crystal & case & theory & remark & bond dissociation energy at 0 K [eV] \\
\hline
gas-phase dissociation GeCl2(thf) → GeCl2 + THF & thf: tetrahydrofuran & ωB97M-V//ωB97X-D3(BJ) & not checked against measurements & 0.82 \\
reaction W(PF3)(g) → W(g) + PF3(g) & - & CCSD(T)//ωB97X-D3(BJ) & not checked against measurements; includes a large, rough spin-orbit shift; a ground state's spin is unsure & 0.86 \\
reaction MoHCl2(g) → MoHCl(g) + Cl(g) & - & ωB97M-V//ωB97X-D3(BJ) & not checked against measurements & 3.94 \\
gas-phase dissociation Pd(allyl)(NH2) → Pd(NH2) + allyl & - & B2GP-PLYP-D3(BJ)//ωB97X-D3(BJ) & not checked against measurements & 3.09 \\
gas-phase dissociation SiBr(OMe)2 → SiBr(OMe) + OCH3 & - & B2GP-PLYP-D3(BJ)//ωB97X-D3(BJ) & not checked against measurements & 2.92 \\
the gas-phase dissociation Zn(OtBu) → Zn + OtBu & - & r2SCAN-D4//ωB97X-D3(BJ) & not checked against measurements & 1.38 \\
gas-phase GaH(OH2) fragmentation yielding GaH and H2O & - & ωB97M-V//ωB97X-D3(BJ) & not checked against measurements & 0.26 \\
gas-phase dissociation ZrCl3(OPh) → ZrCl2(OPh) + Cl & - & ωB97M-V//ωB97X-D3(BJ) & not checked against measurements & 4.95 \\
the gas-phase dissociation GeO2 → GeO + O & - & PBE0-D3(BJ)//ωB97X-D3(BJ) & not checked against measurements & 2.92 \\
gas-phase dissociation n-C5H12 → CH3CH2CH2CH2CH2 + H & parent molecule: pentane & CCSD(T)//ωB97X-D3(BJ) & not checked against measurements & 4.30 \\
gas-phase dissociation SnMe(OMe)3 → Sn(OMe)3 + CH3 & - & B2GP-PLYP-D3(BJ)//ωB97X-D3(BJ) & not checked against measurements & 2.81 \\
reaction WF4(NH2)(g) → WF3(NH2)(g) + F(g) & - & PBE0-D3(BJ)//ωB97X-D3(BJ) & not checked against measurements & 5.36 \\